Compound, System, Theory, Remark, Energy to move that N into the electrode [eV]
wurtzite AlN(0001) slab between two MoSi2(110) contacts held at equal potential, "8 cation planes thick, tetragonal MoSi2 strained to fit the film, abrupt single-domain model, polarized from bottom to top, with one N moved from the film's outermost layer into the electrode at the top interface, one per 75 Å², neutral cell", r2SCAN+rVV10, not checked against measurements; an electrode reconstructed; includes the electrode's rearranging, 4.85